Simulation summary

InGa2As3(100) slab [C2], 18.4 Å slab; SG4; electron affinity (EA) 4.1 eV
Ca3Y(101) slab [P4/nmm], 11.1 Å slab; r²SCAN; surface energy σ 0.6 J/m²
LaCo2As2(101) slab [I4/mmm], 11.2 Å slab; optB86b-vdW; mean density of states in a window of roughly ±0.2 eV centred on EF 0.630 states/eV per atom; near-EF spin polarization 7.87 %; maximum atom-resolved spin moment 0.746 μB
MgZrPd2 [Fm-3m], (110) surface, 11.4 Å film; rVV10; mean density of states in a window of roughly ±0.2 eV centred on EF 0.757 states/eV per atom
Si2Se, two-dimensional crystal; HSE12s; calculated largest eigenvalue gap in the neighborhood of the Fermi level 0.704 eV; calculated gap between the highest occupied and lowest unoccupied levels 0.704 eV
Cd4ZnSeTe4 [Cm], (010) surface, 6.7 Å film; HSE; electron affinity (EA) 3.5 eV
Hf4VC5 [I4/mmm], (001) surface, 11.2 Å film; GGA-PBEsol; calculated E_gap 0.0 eV
PdSbF6 [Fm-3m], neutral Sb monovacancy, 32-atom simulation cell; r²SCAN; mean density of states in a window of roughly ±0.4 eV centred on EF 0.761 states/eV per atom